Task: estimate the PBEsol result for BaNiSn2 (R-3m) (on the lattice of BaPdSn2).
Answer: lowest optical phonon at the zone centre (negative if imaginary) 80.59 cm⁻¹, resistivity from phonons at 300 K (in the basal plane) 20.73 μΩ cm, resistivity from phonons at 300 K (along c) 43.38 μΩ cm, electron-phonon coupling constant λ 0.279 and electrons' mean free path at 300 K 9.317 nm

Q: What does PBEsol+D3(BJ) give for NaLaOsH6 (F-43m)?
A: The lowest optical phonon at the zone centre (negative if imaginary) is 146.3 cm⁻¹, the mean electronic relative permittivity is 5.582, the long-wavelength refractive index (mean over directions) is 2.363 and the birefringence (extraordinary less ordinary index) is 0.000.

Q: What does PBEsol give for monoclinic AlTaSe4 (P2/c)?
A: The lowest optical phonon at the zone centre (negative if imaginary) is 56.06 cm⁻¹.

Q: What does SevenNet-0 (machine-learned potential) give for tetragonal YZnNiGe2 (I-4m2)?
A: The lowest optical phonon at the zone centre (negative if imaginary) is -56.17 cm⁻¹.

Q: What does PBEsol give for trigonal Hg4Zn4S7Se (P3m1)?
A: The lowest optical phonon at the zone centre (negative if imaginary) is 14.97 cm⁻¹.

Task: estimate the HSE06 result for tetragonal MgIn2SnN4 (I-42m) (same cell size and shape as MgGa2SnN4).
Answer: lowest optical phonon at the zone centre (negative if imaginary) 133.0 cm⁻¹

Q: What does r2SCAN give for orthorhombic ordered TiSi0.5Ge0.5 (Pmmm)?
A: The lowest optical phonon at the zone centre (negative if imaginary) is 90.05 cm⁻¹.

Task: estimate the r2SCAN result for rhombohedral ordered Rb0.8K0.2H (R-3m) (same cell size and shape as Cs4KH5).
Answer: lowest optical phonon at the zone centre (negative if imaginary) 26.65 cm⁻¹, mean electronic relative permittivity 2.529, long-wavelength refractive index (mean over directions) 1.590 and birefringence (extraordinary less ordinary index) 0.002